r²SCAN with HSE06 band edges gives Zr on La's site in LaNbO4 (space group I41/a) (remark: further charges may be stable) a charge-state transition level (+1/0) referenced to the VBM of 4.63 eV and a charge-state transition level (+1/0) under the CBM of 1.14 eV. r²SCAN+rVV10 with HSE06 band edges predicts that N vacancy in C6H6N4O3Pb (space group P-1) (site 2i at 0.32 0.63 0.91) (remark: further charges may be stable; Its formation energy is below zero at every Fermi level, so either the crystal takes up this defect in bulk, or a competing phase that would limit it isn't listed) has a charge-state transition level (+1/0) referenced to the VBM of 2.51 eV and a charge-state transition level (+1/0) under the CBM of 1.08 eV.